We ran DFT-LDA on a neutral Y vacancy (next to 4 Ge and 8 Zn) in Y2Zn3Ge [Fmmm] (36-atom cell) and found that its mean density of states in a window of roughly ±0.4 eV centred on E_F is 0.517 states/eV per atom.
We ran HSE06 hybrid DFT on Nb_Al in Co2AlSi2 [P-3m1] (site fraction 1/6) and found that its mean density of states in a window of roughly ±0.4 eV centred on E_F is 0.187 states/eV per atom.
We ran HISS on a freestanding sheet of W3Mo2S10 [Cm] (number of layers: 1) and found that its theoretical smallest direct gap is 2.262 eV.
When Pt substituting for Ag (site 2 of 2) in Ag3PSe4 [Pmn21] (1 in 12) is calculated with DFT (PBEsol), the lattice parameter along the a axis is 7.795 Å, the lattice constant b is 7.270 Å, the unit cell dimension c is 6.490 Å, the mean dopant-site bond length (CN = 6) is 2.655 Å and the ΔV/V (per-atom volumes) is -1.276 %.